{"compound": "bare (110) surface of RuAl", "system": "ordered monolayer of the thiol C11H22S (R-SH → RS* + ½ H2, R = undec-10-enyl), molecular coverage 5.32 nm⁻², 2 per periodic cell", "method": "BEEF-vdW on rev-vdW-DF2 geometries", "remark": "not checked against measurements; r2SCAN+rVV10's magnetism here may be an artefact", "energy change per molecule on reaction of the gas with the uncoated surface (negative if energy is released) [eV]": -2.18, "substrate work function before coating [eV]": 4.91}
{"compound": "HCl/α-MoO3(010) adsorption system (3.1 molecules nm⁻², initially clean surface)", "system": "removal of one surface atom as H2O(g), 1.29 nm² supercell", "method": "rev-vdW-DF2//r2SCAN+rVV10", "remark": "not checked against measurements; a rebuilt layer, which a real surface needn't reach; an upper bound; the slab may be too thin", "lowest-energy removal cost among the sites examined, any ligands taken off the surface [eV]": 1.04}
{"compound": "interstitial H near the interface of Si4O5N2 on Si(001)", "system": "1.3 Å into the Si from interface 1, bonded to 1 N at charge +1, bonded to 1 Si at charge -1", "method": "HSE06", "remark": "one site in one model; a metastable level; its rebonding leaves an atom further out short of a bond; this method missed its lab check; includes rebonding", "mass-weighted displacement ΔQ between charge states 0 and -1 [amu^½ Å]": 8.7}
{"compound": "non-crystalline In-Zn oxide of metal composition In:Zn = 1:1", "system": "O atom (bonded to 3 In; 3.07 Å from the defect) at an O vacancy holding one H (charge -1; as H on metal; the missing O was bonded to 1 In and 2 Zn; nearest metals Zn at 1.8 Å, In at 2.4 Å, Zn at 2.4 Å, In at 3.4 Å and Zn at 3.7 Å)", "method": "r2SCAN", "remark": "not checked against measurements; a learned potential made the glass; it may ionize in a larger cell; metals trap two of the electrons, and in HSE06 such forms are almost never as stable as charge +1; without the cell's charged background, about 0.2 eV higher per unit of positive charge; with the core hole its sign may differ", "initial-state O 1s core-level shift (CLS) from the mean O binding energy in the defect-free film [eV]": -0.28, "O 1s binding energy shift in the initial-state approximation, relative to the same atom without the defect [eV]": -0.05}
{"compound": "gas-phase reaction BHCl2 + H2 → BH2Cl + HCl", "method": "ωB97M-V//ωB97X-D3(BJ)", "Eckart tunneling correction factor for the highest transition state at 100 °C": 1.9, "Eckart tunneling correction factor for the highest transition state at 200 °C": 1.5, "Eckart tunneling correction factor for the highest transition state at 300 °C": 1.3, "Eckart tunneling correction factor for the highest transition state at 400 °C": 1.2}
{"compound": "bare Ta(110)", "system": "ordered monolayer of the sulfonic acid C6H6O3S (R-SO3H → RSO3* + ½ H2, R = phenyl), 5.21 molecules per nm², 2 per cell", "method": "BEEF-vdW on rev-vdW-DF2 geometries", "remark": "not checked against measurements; a packing with broken molecules is lower, so the layer may not last", "energy change per molecule on reaction of the gas with the uncoated surface (negative if energy is released) [eV]": -1.77}
{"compound": "Ta at the Cu(111)/α-quartz SiO2(0001) coincidence interface with O-terminated SiO2", "system": "area per solute 0.66 nm², supercell with 4:1 surface cells, rotation angle 0°, in-plane strains in SiO2 of 2.8% and 2.8%", "method": "r2SCAN", "remark": "this method missed its lab check; an idealized interface, with no sites tried inside the SiO2; may depend strongly on the coverage; the conductor would break within itself first; the bare oxygen-rich face may have a lower form", "change in Griffith work of interfacial separation per solute atom (Rice-Wang, negative if embrittling), solute on the copper fracture surface [eV]": 2.08, "W_sep(segregated) − W_sep(clean), solute on the Cu free surface [J/m^2]": 0.50}
{"compound": "SiO2(101) (α-cristobalite, 4.9 single silanols/nm²)", "system": "reaction O-SiH(NMe2)(OH)* + H2O → O-SiH(OH)2* + HNMe2 (co-reactant's ligand exchange; following O-H* + SiH(NMe2)3 → O-SiH(NMe2)2* + HNMe2 and then O-SiH(NMe2)2* + H2O → O-SiH(NMe2)(OH)* + HNMe2; the grafted Si is bonded to one O of the surface), cell area 1.63 nm²", "method": "rev-vdW-DF2//r2SCAN+rVV10", "remark": "not checked against measurements; the by-product is still bonded", "E(adsorbed products before desorption) − E(separated reactants) [eV]": -0.23, "energy cost of releasing the product molecule from the surface into the gas phase [eV]": 0.32}
{"compound": "SiH3 adsorbed on Si-terminated IrSi(011) (axes b < a < c) precovered with 4.4 PF3 per nm²", "system": "1.57 nm² cell", "method": "rev-vdW-DF2", "remark": "this method missed its lab check on clean surfaces; an adsorbed state may be short-lived", "E_form using SiH4 gas and H2 gas as references [eV]": -0.54, "weakening of adsorption relative to the clean surface (positive if weaker) [eV]": 0.89}
{"compound": "indium gallium zinc oxide", "space_group": "No. 160", "system": "Mn-for-Zn substitution (MnZn)", "method": "DD-RSH-CAM", "remark": "this charge state isn't settled", "nearest-neighbor Mn-O distance (charge state +5) [angstrom]": 1.71, "magnitude of the Mn displacement from its lattice site for defect charge +5 [angstrom]": 0.11}
{"compound": "pristine α-Al2O3(1-102)", "system": "etch step (*Cl)2(*O)2AlCl → the surface without it + AlCl3(g) (AlCl3 leaving; once the site has reacted with 3 HCl), cell area 1.22 nm²", "method": "HSE06-D3(BJ)//r2SCAN+rVV10", "remark": "not checked against measurements; a lower path may exist; the products lie above the transition state; the saddle covers only part of the step", "Ea [eV]": 0.27}
{"compound": "elementary step MoOCl4* → MoOCl3* + Cl* on O-covered Mo(110) with 10.7 preadsorbed O atoms per nm²", "system": "supercell area of 1.12 nm²", "method": "harmonic transition-state theory on rev-vdW-DF2", "remark": "this method missed its lab check on clean surfaces' barriers; the layer rearranges into a higher form than its reference, and a lower one may exist; an adsorbed state may be short-lived; it may split as it lands; a ligand has nearly left the adsorbed molecule; the layer has a lower arrangement that the search missed; the barrier may be far too high, as the path may not begin at the reactant's lowest pose; a lower path, on which other bonds change too, may exist", "log10(k_rev/s⁻¹) at 300 °C, per site at unit coverages": -5.2}
{"compound": "Os", "space_group": "P63/mmc", "system": "Re on Os's site at the I2 stacking fault on (0001)", "method": "r2SCAN", "remark": "this method missed its lab check", "Δγ per 1% of sites (dilute random solution estimate) [mJ/m²]": 2.7}
{"compound": "wurtzite-phase Al0.75Sc0.25N in which arsenic occupies 4.17% of the anion positions", "system": "fully relaxed, single Al36Sc12N46As2 SQS", "method": "r2SCAN+rVV10", "mean bond length of scandium atoms [angstrom]": 2.095}
{"compound": "Mo-site Au in amorphous MoN", "system": "site average", "method": "r2SCAN", "remark": "not checked against measurements; a learned potential made the glass", "site-substitution energy against elemental bulk Au and Mo [eV]": 3.16}
{"compound": "non-crystalline In-Ga oxide of metal composition In:Ga = 2:1", "system": "Ga atom (bonded to 5 O; 3.74 Å from the defect) at interstitial H (charge +1; as a hydroxyl; nearest metals In at 2.5 Å, In at 2.5 Å, In at 2.8 Å, In at 3.0 Å and In at 3.1 Å)", "method": "LAK on r2SCAN geometries", "remark": "such values missed their lab check; a learned potential made the glass", "C_Q (e²qQ/h) of ⁷¹Ga [MHz]": 7.9}
{"compound": "*Al(CH3)2Cl decomposition to *Al(CH3)Cl + *CH3 over the Al-terminated (110) facet of Al3Ta already covered by 8.6 Cl adatoms per nm²", "system": "supercell area of 1.4 nm²", "method": "optB88-vdW//rev-vdW-DF2", "remark": "the same calculation in rev-vdW-DF2 missed its lab check on clean surfaces' barriers; the layer has a lower arrangement that the search missed; the surface itself rearranges; may include a further rebuilding of the surface; no saddle, and the path may rise further", "barrier along the proposed path, relative to the gas-phase reactant [eV]": 0.76}
{"compound": "α-gallium nitride", "system": "complex formed by a Ca-for-Ga substitution and a P-for-N substitution (CaGa–PN), spin-polarized, total moment 1 μB at charge state 0 and 0 μB at charge state -1", "method": "HISS", "remark": "the pair isn't bound at some charges; such values missed their lab check", "energy released on relaxing charge state 0 from the equilibrium geometry of charge state -1 to its own [eV]": 0.59, "S (q = 0, from the q = -1 geometry)": 17, "effective phonon energy ħΩ in charge state 0, along the 0/-1 configuration coordinate [meV]": 29, "energy released on relaxing charge state -1 from the equilibrium geometry of charge state 0 to its own [eV]": 0.62, "S (q = -1, from the q = 0 geometry)": 18, "effective phonon energy ħΩ in charge state -1, along the 0/-1 configuration coordinate [meV]": 29}
{"compound": "the gas-phase protolysis Ni(CH2CHCH2)Cp + PH3 → Ni(PH2)Cp + CH3CHCH2", "method": "r2SCAN-D4//ωB97X-D3(BJ)", "remark": "the same calculation in ωB97M-V missed its lab check on activation energies", "H(TS) − H(separated reactants) at 298 K on the triplet (S = 1) surface [kJ mol⁻¹]": 111.9}
{"compound": "HgI2 as a crystalline solid", "system": "layered P42/nmc structure, 2 f.u. per primitive cell", "method": "r2SCAN-D4//rev-vdW-DF2", "remark": "the same calculation in rev-vdW-DF2 missed its lab check on differences between like compounds; melting and decomposition are ignored; the volume may be wrong, to judge by measurements", "decimal logarithm of the saturated vapour pressure in Pa at 25 °C": -0.2, "decimal logarithm of the saturated vapour pressure in Pa at 100 °C": 2.4, "decimal logarithm of the saturated vapour pressure in Pa at 150 °C": 3.7, "decimal logarithm of the saturated vapour pressure in Pa at 200 °C": 4.6, "equilibrium sublimation temperature at p = 1 Torr [K]": 362}
{"compound": "the aqueous cleavage of the Si-Si bond of SiH(OH)2-SiH3 (a cluster model of silicon) by acid hydrolysis with H3O⁺", "system": "3 further explicit waters, etchant at 1 mol/L, direct path with no adduct", "method": "B3LYP-D4/C-PCM", "remark": "this method missed its lab check; probably too high, as the hydronium must stay beside the bond", "free energy difference at 25 °C between the two points that fix the ωB97M-V barrier (upper minus lower) [kJ mol⁻¹]": 151.9}
{"compound": "Ru(0001), with a quarter layer of O in hcp hollows (2×2)", "system": "surface Ru atom (bonded to O and 9 Ru, and to C of the adsorbate; 1.1 Å below the adsorbate-free surface's top heavy atom; one of 2 alike) beside intact adsorbed CF2, coverage 0.99 per nm²", "method": "r2SCAN ΔSCF on r2SCAN+rVV10 geometries", "remark": "its lab check passed, but had no case like this; at best metastable, as a reacted form is lower", "EB(Ru 3d5/2) (EF = 0, calibrated to one experimental line) [eV]": 280.08, "Ru 3d5/2 chemical shift referenced to the substrate's own Ru 3d5/2 line [eV]": 0.08, "initial-state Ru 3d5/2 chemical shift referenced to the substrate signal [eV]": 0.05, "Ru 3d5/2 core-level shift from the substrate line (final-state part only) [eV]": 0.03}
{"compound": "H loss from adsorbed Co(CH2CHCH2)(CO)3 to give Co(CH2CHCH)(CO)3* and H* on the Co/Si termination of CoSi(100) after preadsorption of 5.1 I atoms nm⁻²", "system": "supercell area of 1.56 nm²", "method": "r2SCAN+rVV10//rev-vdW-DF2", "remark": "the same calculation in rev-vdW-DF2 missed its lab check on clean surfaces' barriers; the slab's lower magnetic state isn't used; it binds differently on the clean surface", "change in transition-state energy from the clean surface, with both energies relative to the gas [eV]": 3.04}
{"compound": "pristine Cu(100)", "system": "N atom (in H3N2; bonded to H and N, and to 2 Cu of the surface) of the adsorbed product of the step N2H4 → NHNH2* + H* (N2H4 dissociates at a bond to H), adsorbate coverage of 0.99 per nm²", "method": "RPBE ΔSCF on r2SCAN+rVV10 geometries", "remark": "not checked against measurements; the product may have lower forms", "N 1s CLS (reference: N bonded to 2 H and N in N2H4 gas, adsorbate-free surface WF added) [eV]": -2.81}
{"compound": "ordered Hf0.5Zr0.5O2", "space_group": "No. 7", "system": "complex formed by a C-for-O substitution and a N-for-O substitution (CO–NO), polar orthorhombic phase, Hf and Zr in alternate (001) planes, charge +3, at a 4-fold site of O and a 3-fold site of O, C1 symmetry, local vibrational mode: the 3rd highest of 3", "method": "r2SCAN", "remark": "the structure may be metastable in r2SCAN; may lie within the host's longitudinal optical band", "mode kinetic energy fraction on O at 1.37 Å from the defect's C": 0.45, "kinetic energy distribution (KED) fraction for the N atom in the defect": 0.38, "kinetic energy distribution (KED) fraction for the C atom in the defect": 0.07}
{"compound": "non-crystalline Ga-Zn oxide of metal composition Ga:Zn = 1:2", "system": "Zn atom (bonded to 5 O at 1.95 to 2.37 Å), pristine structure from quench run 5", "method": "HSE06 on r2SCAN geometries", "remark": "such values missed their lab check; a learned potential made the glass", "⁶⁷Zn NMR quadrupolar coupling parameter C_Q [MHz]": 34.3}
{"compound": "cubic yttrium oxide", "space_group": "No. 206", "system": "complex formed by a Hf-for-Y substitution and an O interstitial (Hf_{Y}–O_{i}), charge -1, C1 symmetry, local vibrational mode: the 3rd highest of 3, mostly of atoms other than the defect's O", "method": "HSE06 at r2SCAN's lattice", "remark": "its lab check passed, but had no case like this; may lie within the host's longitudinal optical band", "ω_harm [1/cm]": 628}
{"compound": "self-supporting (101)-cut sheet of tetragonal anatase (I41/amd) TiO2 made up of 6 layers of cations", "system": "2×1 cell, bare, 2 In on Ti sites and 1 O vacancy per 39 Å² cell, dopants in the outermost cation layer", "method": "r2SCAN on r2SCAN+rVV10 geometries", "remark": "not checked against measurements", "solution energy (taking up bixbyite In2O3 and giving off rutile TiO2) [eV per In]": 1.183, "ΔE_vac(doped) − ΔE_vac(undoped) with ΔE_vac taken as dopant-side face minus far face [eV]": -0.59}
{"compound": "freestanding ZrO2 membrane with (001) faces and 6 cation layers, derived from the polar oIII polymorph (Pca2_1)", "system": "polar axis c, 1×2 cell, 2 OH⁻ on the positive face and 2 H⁺ on the negative face, co-doped with 1 Ta for Zr and 1 N for O per 53 Å² cell, dopants in the middle layers", "method": "r2SCAN+rVV10", "remark": "not checked against measurements", "average bond-vector distortion on doping, cation layer 1 counted from the P⁺ face [angstrom]": 0.01, "average bond-vector distortion on doping, cation layer 2 counted from the P⁺ face [angstrom]": 0.01, "average bond-vector distortion on doping, cation layer 3 counted from the P⁺ face [angstrom]": 0.04, "average bond-vector distortion on doping, cation layer 4 counted from the P⁺ face [angstrom]": 0.07, "average bond-vector distortion on doping, cation layer 5 counted from the P⁺ face [angstrom]": 0.07, "average bond-vector distortion on doping, cation layer 6 counted from the P⁺ face [angstrom]": 0.04}
{"compound": "insertion reaction SnCl2 + GeH2 → Sn(GeH2Cl)Cl in the gas phase", "method": "ωB97X-D3(BJ)", "remark": "the bond is only partly broken in the product", "Hirshfeld charge at the Sn center of the product [e]": 0.31, "Hirshfeld charge at the Ge center of the product [e]": 0.17}
{"compound": "near-interface indium dangling bond (backed by two phosphorus atoms and one oxygen atom) in a stack of Al2O3 on indium-terminated InP(001)", "system": "0.4 Å into the InP from interface 2, the lower cation-terminated (001) face of InP against Al2O3, total charge +1, reaction: In-H + H in a bond of the channel → bare In + H2", "method": "HISS + transition-state theory with a kT/h prefactor", "remark": "one path at one site in one model; the atom ends bonded to another, not bare; the bonds that change differ from those named; not checked against measurements", "log10 of the backward rate constant in s⁻¹, including ZPE correction, at 125 °C": -6.4, "log10 of the backward rate constant in s⁻¹, including ZPE correction, at 400 °C": 1.7}
{"compound": "tungsten diselenide", "system": "Se PKA, 2H phase, CN = 3 (W), 150-atom supercell, T = 0 K, r2SCAN+rVV10 lattice parameters, v₀ ∥ [-0.11 -0.89 1 -0.55], 104° from a bond axis, miss distance 1.2 Å to the Se atom 4.9 Å ahead, single MD trajectory, 11.9 eV PKA", "method": "r2SCAN molecular dynamics", "remark": "may be off, as a trajectory didn't conserve energy well", "kinetic energy of the primary knock-on atom at 694.47 fs [eV]": 0.08, "kinetic energy of the primary knock-on atom at 1039.47 fs [eV]": 0.07}